Calculated properties

When Sr2In2O5(1 0 0) [C2/m] (thickness t = 9.6 Å) is calculated with HSEsol, the calculated band-gap energy is 2.54 eV. We ran HISS on ZnInAsSe(11-20) [R3m] (thickness t = 8.3 Å) and found that its calculated band-gap energy is 2.33 eV.